DFT results

compound & system & method & remark & result \\
\hline
amorphous In-Ga oxide (In:Ga = 1:1) & O atom (bonded to 2 In and 1 Ga; to 3 In and 1 Ga without the defect; 2.35 Å from the defect) at an O vacancy (charge +2; the missing O was bonded to 3 In and 1 Ga; nearest metals Ga at 2.0 Å, In at 2.3 Å, In at 2.5 Å, In at 2.7 Å and In at 3.3 Å) & HSE06 on r²SCAN geometries & such values missed their lab check; a learned potential made the glass & quadrupole coupling C_Q of ¹⁷O 5.35 MHz \\
InP (indium phosphide) & $\mathrm{Si_{P}}$, defects of charge -1 at 1 × 10²⁰ cm⁻³, no scattering by free electrons or holes & HSE06 (partly with r²SCAN force constants) + T-matrix and Boltzmann transport & the same calculation in r2SCAN missed its lab check on dopants that give free carriers; the defect's scattering is probably a little low; the change in the bonds probably reaches beyond the atoms calculated & mean phonon-defect scattering rate from the force-constant change alone (0.5 THz) 0.0039 ns⁻¹; mean phonon-defect scattering rate from the force-constant change alone (1 THz) 0.091 ns⁻¹; mean phonon-defect scattering rate from the force-constant change alone (1.5 THz) 1.6 ns⁻¹; mean phonon-defect scattering rate from the force-constant change alone (2 THz) 18 ns⁻¹; mean phonon-defect scattering rate from the force-constant change alone (3 THz) 18 ns⁻¹ \\
bare C54 TiSi$_{2}$(001) surface & Mo(CO)6 adsorbed, 1.57 nm² slab cell, gas phase at 10 Pa & transition-state theory on optB88-vdW//r²SCAN+rVV10 & not checked against measurements; includes a rearrangement of the surface; the adsorbed molecule has a nearly broken bond; the slab has a lower form & log10 of the equilibrium fractional coverage by the intact molecule, ignoring reactions (250 °C) 0.0 \\
the aqueous cleavage of the Si-O bond of Si(OSiH3)2F-OSiH3 (a cluster model of SiO2) by water (helped by NH3) & 3 further explicit waters, etchant at 1 mol/L, associative path & LC-ωPBE-D3(BJ)/SMD//B3LYP-D4 & this method missed its lab check & Gibbs energy barrier at 25 °C (largest rise from the reactants or any minimum reached first) 59.7 kJ/mol; log10 of the Eyring rate per bond in s⁻¹ (25 °C, 1 mol/L of etchant) 2.3 \\
hydrogenated amorphous silicon carbide (SiC:H) with 42% H (modelled as Si40C44H60) & reaction Si-CH3 + HF → Si-F + CH4 of one molecule with one Si-CH3 bond, at one 1.88 Å bond picked as typical, with the attacked Si bonded to 1 H and 3 C, and the leaving C to 3 H and 1 Si at angles of 109°, 111° and 115° to the bond & r²SCAN+rVV10 & this method missed its lab check on reaction energies; the glass is a bond-switching model & reaction energy (from the free gas and the empty glass, with the by-product removed to the gas, negative if favourable) -1.73 eV \\
aqueous cleavage of the Si-C bond of Si(OH)3-CH2OH (a cluster model of a low-k film, as made or after a plasma) by HF & 3 additional explicit water molecules, 1 M etchant, associative pathway, not the lowest path found & r²SCAN-D4/SMD//B3LYP-D4 & this method missed its lab check & Gibbs energy barrier at 25 °C (largest rise from the reactants or any minimum reached first) 141.7 kJ/mol \\
missing O atom with 2 H atoms added, near the boundary of amorphous SiO$_{2}$ on amorphous InGaZnO$_{4}$ & a-InGaZnO$_{4}$ side of interface 1, d = 6.4 Å & r2SCAN & one site in one model; the passivant doesn't stay bonded at the defect; its depth differs with its charge; this method missed its lab check & O-H bond length (charge state +4) 0.986 Å; harmonic O-H stretch wavenumber (charge state +4) 3261 cm-1; anharmonic O-H stretch wavenumber (charge state +4) 2914 cm-1; harmonic O-D stretch wavenumber (charge state +4) 2374 cm-1; anharmonic O-D stretch wavenumber (charge state +4) 2194 cm-1 \\
oxygen-deficient Al-doped rutile TiO$_{2}$ (2 Ti-site Al and 1 O vacancy in 8 f.u.) & film orientation: (100), biaxial strain: +2%, space group: P1, configuration: lowest in energy found & r²SCAN+rVV10 & not checked against measurements & strain energy relative to the stress-free cell 22.6 meV per formula unit; mean in-plane stress (positive if tensile) 5.8 GPa \\